Simulation summary

When SnSi3O8 in Fmm2 (at a pressure of 4 GPa) is calculated with DFT (PBE) (remark: doubtful), the hole eff. mass (directional harmonic avg.) is 2.070 mₑ. We ran DFT (PBEsol) on InNO4 in P3_121 (remark: doubtful) and found that its hole eff. mass (directional harmonic avg.) is 6.747 mₑ.